Simulation summary

At the DFT (PBEsol) level, the (010) surface of Bi3AsS3 in P21/m (8.2 Å film) shows an electron affinity χ of 4.34 eV. According to r2SCAN+D3(BJ), the (10-10) surface of ScAl5N6 in P31m (4.8 Å film) has an electron affinity χ of 3.14 eV. According to HSE06+D3, a sheet of GaSF in Pnnm (2 layers) has an electron affinity χ of 4.50 eV. According to HSE06 hybrid DFT, RbHS(11-20) in R3m (10.3 Å film) has an electron affinity χ of 1.42 eV. At the r2SCAN+D3(BJ)-ATM level, an ultrathin sheet of 2H-VSe2 (1 layer) shows an electron affinity χ of 5.25 eV. According to DFT (PBEsol), CuInTe2(100) in Pmn21 (8.8 Å film) has an electron affinity χ of 4.15 eV. According to DFT (PBEsol), Pb2CdSTe2(11-20) in P-3m1 (6.5 Å film) has an electron affinity χ of 4.15 eV. According to DFT-LDA, Sn5STe4(11-20) in R-3m (4.4 Å film) has an electron affinity χ of 4.03 eV. According to r2SCAN+SOC, BaMgAsF(100) in P4/nmm (6.5 Å film) has an electron affinity χ of 2.44 eV. According to HSE06+D3, an ultrathin sheet of TeS2 in C2 (1 layer) has an electron affinity χ of 3.55 eV. According to DFT (PBEsol), MgCd2S2Se(100) in Imm2 (4.1 Å film) has an electron affinity χ of 3.72 eV. At the HSE06 hybrid DFT level, Sb2OS2(100) in Cmc21 (3.9 Å film) (remark: doubtful: the cells may differ in a second way, such as a distortion that only some of them made, so their differences needn't come from the stated change) shows an electron affinity χ of 3.87 eV.